r2SCAN+U run on MgCo2O3 (C2/m) finished: max. atomic moment = 2.59 Bohr magnetons, μ_0M_s = 0.00 T, min(E_non-FM) − EFM = -35 meV per magnetic atom
DFT-PBEsol run on tetragonal intermetallic Ti5MoSn2 (#115) finished: bulk modulus B = 141 GPa
DFT-r2SCAN run on tetragonal titanium ruthenium oxide (Ti2RuO) (#129) finished: formation enthalpy = -1.7 eV/atom
DFT-r2SCAN run on trigonal CaTi2CN2(01-11) (#164) finished: surface energy σ = 1.5 J m-2
DFT-r2SCAN run on CsIn2 (Pm-3m) finished: volume = 45 Å^3/atom
r2SCAN+rVV10 run on rhombohedral Rh(CO2)(CO3) (#155) finished: volume = 14 Å^3/atom
r2SCAN+U run on monoclinic MnSn(PO4)2 (#11) finished: ρ_calc = 4.07 g/cm³, energy above the convex hull of competing phases = 32 meV/atom
r2SCAN+D4 run on rhombohedral ZnSiSb2 (#160) finished: formation enthalpy = 0.1 eV/atom
DFT-r2SCAN run on triclinic intermetallic Sc2Mn5 (#1) finished: ρ_calc = 5.09 g/cm³, energy above the convex hull of competing phases = 23 meV/atom, cohesion energy = 3.56 eV/atom, density of states at the Fermi energy = 0.67 per eV per atom
DFT-r2SCAN run on rhombohedral tantalum niobium iron hydride (Ta4Nb2Fe7H3) (#155) finished: ρ_calc = 10.97 g/cm³, energy above the convex hull of competing phases = 79 meV/atom, cohesion energy = 5.34 eV/atom, density of states at the Fermi energy = 0.66 per eV per atom
r2SCAN+rVV10 run on YVS3 (C2/m) finished: computed band gap = 0.2 eV
r2SCAN+rVV10 run on trigonal zinc manganese tungsten sulfide (Zn2MnWS6) (#147) (remark: the magnetic order is undecided) finished: net magnetic moment μ = 0.1 μB/atom
DFT-r2SCAN run on NbS (Pnma) finished: ρ_calc = 6.47 g/cm³, energy above the convex hull of competing phases = 45 meV/atom, cohesion energy = 5.80 eV/atom, density of states at the Fermi energy = 0.67 per eV per atom
DFT-r2SCAN run on NiGe3 (P21) finished: volume = 18 Å^3/atom
r2SCAN+DMFT at 600 K, paramagnetic run on La2NiTcO6 (P21/c), double counting: following, bands: r2scan, kelvin: 600 finished: DMFT-calculated electronic gap of the paramagnet = 1.2 eV, local magnetic moment at long times in dynamical mean-field theory = 2.61 Bohr magnetons, DMFT local moment μ_loc (instantaneous) = 2.84 Bohr magnetons
r2SCAN+U run on trigonal nickel scandium oxide (Ni2Sc2O5) (#164) finished: ρ_calc = 4.70 g/cm³, energy above the convex hull of competing phases = 154 meV/atom
DFT-r2SCAN run on orthorhombic intermetallic La6NbNi (#59) finished: volume = 33 Å^3/atom
DFT-r2SCAN run on monoclinic gallium zirconium oxide (Ga2ZrO5) (#13) finished: ρ_calc = 6.15 g/cm³, energy above the convex hull of competing phases = 47 meV/atom, cohesion energy = 5.86 eV/atom
r2SCAN+U run on tetragonal titanium niobium oxide (TiNb2O3) (#123) finished: volume = 12 Å^3/atom
r2SCAN+rVV10 run on tetragonal BiSnGeO5 (#123) finished: formation enthalpy = -1.4 eV/atom
DFT-r2SCAN run on rhombohedral lithium titanium vanadium nitride (LiTi4V3N8) (#166) finished: shear modulus = 195 GPa, elastic modulus (E) = 464 GPa
DFT-r2SCAN run on SmGdCrNiSi4 (Pmmn) finished: ρ_calc = 6.36 g/cm³, energy above the convex hull of competing phases = 5 meV/atom, density of states at the Fermi energy = 0.27 per eV per atom
DFT-r2SCAN run on tetragonal intermetallic CrFeCoAl (#129) finished: formation enthalpy = -0.1 eV/atom
DFT-r2SCAN run on orthorhombic barium tungsten fluoride (BaWF8) (#51) finished: formation enthalpy = -3.3 eV/atom